First-principles data

At the DFT (PBE) level, the N(i)^0 defect in Ni [R-3m] (+1.6% biaxial strain in the (111) plane, 27-atom supercell) shows a density of states within about 0.4 eV of the Fermi level of 1.516 states/eV per atom, a spin polarisation near the Fermi level of -62.25 %, a net spin moment of the cell of 14.6 μB and a largest spin moment on one atom of 0.697 μB.